DFT results

crystal	space group	method	remark	largest phonon frequency in the Brillouin zone [1/cm]
Pb6Se5	C2/m, #12	r2SCAN+rVV10	has imaginary modes; may be too low, without LO-TO splitting	159